Computed values

At the transition-state theory on ωB97M-V//r2SCAN+rVV10 level, the reaction Ru(tmm)(CO)3 → Ru(tmm)(CO)2* + CO (Ru(tmm)(CO)3 = tricarbonyl(trimethylenemethane)ruthenium) at a full inhibitor layer of butanethiol (bound by BuSH → C4H9S* + H*; 0.8 per nm²) on bare a-HfO2 (10 Pa gas pressure, 1.19 nm² cell) (remark: not checked against measurements; from a constrained structure, not a true saddle; one patch of a glass that a learned potential made; with estimated vibrations) shows a log10(k/s⁻¹) from the adsorbed state at 250 °C of -8.6.